Task: estimate the HSE06+D3(BJ) result for monoclinic Ga2S5 (C2/m).
Answer: calculated band gap Eg 2.16 eV

Q: What does r2SCAN give for arsenic replacing selenium (next to 1 Cd and 3 Mg) in trigonal MgCdZnSe3 (P3m1) (1 in 12)?
A: The substitution energy is 2.83 eV.

Q: What does r²SCAN+D3(BJ) give for a neutral vacant aluminum site (8-fold site) in trigonal RhCu2Al3 (P-3m1) (36-atom cell)?
A: The electronic density of states near the Fermi level (within about 0.4 eV) is 0.248 states/eV per atom.

Q: What does r2SCAN give for Y substituting for La in LaPt2Ag3 (P6/mmm) (1 in 6)?
A: The substitution energy is 0.39 eV.

Q: What does PBEsol give for copper replacing chromium (site 1 of 2) in orthorhombic Cr3C2 (chrome carbide) (Cmcm) (1 in 18)?
A: The electronic density of states near the Fermi level (within about 0.4 eV) is 0.734 states/eV per atom.

Task: estimate the PBEsol result for tetragonal Sr5O4 (I4/m).
Answer: C44 47.56 GPa, ν_VRH 0.223, speed of sound (longitudinal, polycrystalline) 5.051 km/s, polycrystalline transverse sound velocity 3.015 km/s and elastic-constant Debye temperature TD 368.1 K

Task: estimate the HSE06 result for the (001) surface plane of tetragonal NbNi2 (I4/mmm) (15.6 Å film).
Answer: calculated band gap Eg 0.00 eV

Q: What does WC give for iridium replacing cobalt in cubic MoCoGa (F-43m) (1 in 8)?
A: The calculated energy of the lowest unoccupied state relative to the highest occupied state is 0.000 eV.

Task: estimate the vdW-DF2 result for trigonal BaCoO2 (P3121).
Answer: calculated energy of the lowest unoccupied state relative to the highest occupied state 0.017 eV

Q: What does r²SCAN+SOC give for the (11-20) surface plane of trigonal Ta2NbCN2 (P3m1) (8.9 Å film) (remark: doubtful: it includes the strain energy of another functional's geometry)?
A: The surface energy γ is 3.03 J/m^2.

Q: What does MVS give for the (001) surface plane of tetragonal YGe (I41/amd) (16.0 Å film)?
A: The electronic density of states near the Fermi level (within about 0.2 eV) is 0.667 states/eV per atom.

Task: estimate the r2SCAN result for the (100) surface plane of tetragonal MoSn5 (I4/mcm) (10.7 Å film).
Answer: calculated band gap Eg 0.00 eV